1. orthorhombic Hf0.5Zr0.5O2 between W(001) electrodes, W atom (bonded to 1 F at 2.20 Å and 7 W at 2.60 to 3.28 Å; bonded to the added F; in the electrode's outer plane that the polarization points towards) at F on O's site (2.1 Å into the orthorhombic Hf0.5Zr0.5O2 from the electrode's outer plane that the polarization points towards) in a stack: PBEsol ΔSCF on r2SCAN geometries (remark: atoms' shifts narrowly missed their lab check; one small model of the interface) ΔEB(W 4f) relative to the same atom in the defect-free system -0.10 eV, W 4f ΔBE, initial-state part (with defect minus without, same atom) -0.09 eV, final-state (screening) contribution to the W 4f binding energy shift relative to the same atom in the defect-free structure -0.01 eV